Formula, Space group, System, Theory, Remark, Result
Fe2 Ni1 W1, I-4m2, "(100)-oriented surface, 3.6 Å slab", r2SCAN+rVV10, -, computed band gap 0.00 eV
Se2 Te1, -, "Bi substitutional on Te (Bi_Te) in a sheet, 1-in-12 replacement", WC, "doubtful: the cells may differ in a second way, such as a distortion that only some of them made, so their differences needn't come from the stated change", CBM depth below vacuum 4.52 eV
Hf6AgSb2, P-62m, "(10-10) surface, 6.7 Å film", HSE06, -, density of states within about 0.2 eV of the Fermi energy 0.859 states/eV per atom
Au1 Ba1 Ge1 In2, I4mm, -, LDA, -, density of states within about 0.2 eV of the Fermi energy 0.328 states/eV per atom; VRH shear modulus G 27.47 GPa; E_Hill 72.25 GPa; second-order elastic constant C11 85.17 GPa; second-order elastic constant C12 49.67 GPa; second-order elastic constant C13 54.50 GPa
Mo3 S10 Ta1 W1, Cm, "isolated sheet, 1 ML", HSE12s, -, workfunction 6.10 eV
Ni1 O3 Sn1, R3c, -, HSE06, -, computed widest gap in the density of states around EF 2.930 eV; computed energy of the lowest unoccupied state relative to the highest occupied state 2.930 eV; largest local magnetic moment (spin contribution) 1.698 Bohr magnetons
Gd1 Nb1 O4, C2/c, "(010)-oriented surface, 11.0 Å slab", HSE06, -, IP 8.06 eV
Co1 Ga3 Ge2 Sc3, P31m, "Al substitutional on Ge (Al_Ge), 1-in-6 replacement", r²SCAN, -, unit-cell parameter a 6.637 Å; c 3.957 Å; mean dopant-site bond length (CN = 9) 2.754 Å; lattice volume change on a per-atom basis 0.561 %
B3 N2 P1, I-4m2, "(100)-oriented surface, 8.3 Å slab", HSE06, -, computed band gap 1.01 eV
Al2 N4 Sc1 Y1, C2/m, -, r²SCAN, -, unit-cell parameter a 10.18 Å; b-axis length 3.084 Å; c 5.532 Å
N2 W1 Zn1, P6_3/mmc, "(11-20)-oriented surface, 4.3 Å slab", HSE06, -, surface energy per unit area 2.69 J/m^2
Ir1 La2 O2 P2 Ru1, P-4m2, "neutral N interstitial defect (N_i), supercell of 32 atoms", HSEsol, -, density of states within about 0.4 eV of the Fermi energy 0.098 states/eV per atom